Simulation summary

Crystal	Method	Remark	Result
Si in Al at 250 °C and −1.5 GPa	VASP (PBE)	positive pressure is hydrostatic tension	impurity–vacancy binding energy 0.0824 eV; ΔV_rel(solute) -2.65 Å³; attempt frequency ν_0 2.40 THz; log10 impurity diffusivity [cm^2/s] -14.42
Sb-doped Cu (dilute limit, +0.2 GPa, 380 °C)	our DFT code (LDA)	positive pressure is hydrostatic tension	impurity–vacancy binding energy 0.595 eV; attempt frequency ν_0 3.57 THz; Q (impurity diffusion) 1.65 eV; log10 impurity diffusivity [cm^2/s] -14.78
Hf-doped Rh (dilute limit, −0.8 GPa, 750 °C)	PBEsol	positive pressure is hydrostatic tension	impurity–vacancy binding energy 0.130 eV; exchange barrier 1.04 eV; ΔV_rel(solute) 5.49 Å³